DFT results

Pd<sub>2</sub>Si [P-62m], vacancy-mediated migration of Sn, on Pd's site, paired with a vacancy of Pd
functional: PBEsol on r2SCAN geometries
remark: not checked against measurements; the host rearranges differently round the pair and the lone vacancy
solute–vacancy binding enthalpy at 0 K (positive when the pair is bound): 0.38 eV

Ti_6/m-HfO<sub>2</sub>(-111) (clean surface), lowest form found, unreacted with the surface
functional: PBEsol
remark: the same calculation in r2SCAN+rVV10 missed its lab check; rests on an intact structure that is metastable against reacting with the surface
per-atom dissociation energy of the supported cluster into isolated adatoms: 1.53 eV
energy cost of splitting off one atom as an isolated adatom: 2.58 eV
energy per metal atom referenced to the bulk phase of the metal: 1.11 eV
mean adsorption energy per atom relative to free atoms (positive = exothermic): 4.71 eV
fragmentation energy, N → 4 + 2 atoms, both fragments adsorbed: 2.85 eV
fragmentation energy, N → 3 + 3 atoms, both fragments adsorbed: 2.24 eV